DFT results

crystal & symmetry & system & functional & result \\
\hline
Ga6Al2N5As3 & P1 & neutral H interstitial, 32-atom cell, from the pure elements & r2SCAN & defect formation energy 0.7 eV \\
SnCo$_{4}$Sc$_{5}$ & P4/mmm & - & PBEsol & lowest optical phonon at the zone centre (negative if imaginary) 51.69 cm⁻¹ \\
AgCu2SnSe4 & I-42m & - & r2SCAN+rVV10 & density of states within about 0.4 eV of the Fermi level 0.524 states/eV per atom \\
MnLiKCl$_{6}$ & P312 & - & DSH & calculated gap between filled and empty levels 3.200 eV; largest spin moment on one atom 3.734 μB \\